Computed values

Cd2HgSeTe2 (Cm); OFR2 (remark: doubtful: it includes the strain energy of another functional's geometry); ΔHf: -0.41 eV atom⁻¹